Computed values

hexagonal lanthanum oxide, germanium on the lanthanum site (Ge_La), charge 0, spin 1/2, about C3v symmetry, nucleus: La with 7 O at 2.36 to 2.76 Å, 3.91 Å from the atom with the most spin, mean of 6 alike by PBEsol on HSE06 geometries (remark: this charge is never the stable one; the isotropic part lacks core polarization) → ¹³⁹La isotropic hyperfine coupling constant 10.5 MHz, ¹³⁹La dipolar hyperfine term A_dip (A∥ = A_iso + 2A_dip) 1.49 MHz